Computed values

According to r2SCAN ΔSCF on r2SCAN+rVV10 geometries, an N atom (in C12H29N3Ta; bonded to C and Ta) of the adsorbed product of the step O-H* + Ta(NtBu)(NEt2)3 → O-Ta(NtBu)(NEt2)2* + HNEt2 on amorphous HfO2 with 6.7 OH per nm² (coverage 0.84 per nm²) (remark: its lab check passed, but had no case like this; one small patch, and a learned potential made the glass; the product may have lower forms) has a N 1s core ionization energy (relative to the vacuum level of the surface with no adsorbate, calibrated using one experimental peak) of 400.86 eV. According to PBEsol ΔSCF on r2SCAN+rVV10 geometries, an N atom (in C11H24N3Zr; bonded to 2 C and Zr; N-C 1.45 Å, N-Zr 2.11 Å) of reacted ZrCp(NMe2)3 (turned into C11H24N3Zr (with H from the slab, on O)) on (0001)-oriented β-Si₃N₄ with surface concentrations of 6.0 × 10¹⁴ OH/cm² and 6.0 × 10¹⁴ NH/cm² (at a coverage of 0.67/nm²) (remark: its lab check passed, but had no case like this; the surface is metastable, as it has a lower form; other products may be lower) has a N 1s core ionization energy (relative to the vacuum level of the surface with no adsorbate, calibrated using one experimental peak) of 402.77 eV and a N 1s relative binding energy (substrate line set to zero) of -0.14 eV. According to RPBE ΔSCF on r2SCAN+rVV10 geometries, an N atom (in C2H6N; bonded to 2 C, and to Ti of the surface) of the adsorbed product of the step W(NtBu)2(NMe2)2 → W(NtBu)2(NMe2)* + NMe2* on bare, unpassivated (100) TiN (at a coverage of 0.86/nm²) (remark: its lab check passed, but had no case like this; the product may have lower forms) has a N 1s core-level binding energy relative to E_F (calibrated against one experimental peak) of 397.84 eV and a N 1s relative binding energy (substrate line set to zero) of 0.62 eV. At the HSE06 ΔSCF on r2SCAN+rVV10 geometries level, an N atom (in a molecule with no bond to the surface; bonded to 2 C and Si; accepting an H bond from O) of intact adsorbed SiH3(NiPr2) on OH-terminated amorphous Al₂O₃ (7.2 OH nm⁻²) (at a coverage of 0.90/nm²) (remark: its lab check passed, but had no case like this; one small patch, and a learned potential made the glass; the surface is metastable, as it has a lower form) shows a N 1s core ionization energy (relative to the vacuum level of the surface with no adsorbate, calibrated using one experimental peak) of 403.70 eV. According to HSE06 ΔSCF on r2SCAN+rVV10 geometries, an N atom (in C6H18HfN3; bonded to 2 C and Hf; one of 2 alike) of the adsorbed product of the step O-H* + Hf(NMe2)4 → O-Hf(NMe2)3* + HNMe2 on (001)-oriented monoclinic ZrO₂ after surface hydroxylation (7.5 × 10¹⁴ OH/cm² in bridging sites) (at a coverage of 0.93/nm²) (remark: its lab check passed, but had no case like this; the product may have lower forms) has a N 1s core ionization energy (relative to the vacuum level of the surface with no adsorbate, calibrated using one experimental peak) of 402.33 eV. According to HSE06 ΔSCF on r2SCAN+rVV10 geometries, an N atom (in C5H9N2, which has no bond to the surface; bonded to 3 C; one of 2 alike) of reacted 1,3-dimethylimidazol-2-ylidene (turned into C5H9N2 (with H from the slab, with no bond to the surface)) on amorphous SiO₂ slab with 2.1 –OSiMe3/nm² and 2.1 OH/nm² on its surface (at a coverage of 0.69/nm²) (remark: its lab check passed, but had no case like this; one small patch, and a learned potential made the glass; the surface is metastable, as it has a lower form; other products may be lower) has a N 1s core ionization energy (relative to the vacuum level of the surface with no adsorbate, calibrated using one experimental peak) of 407.21 eV.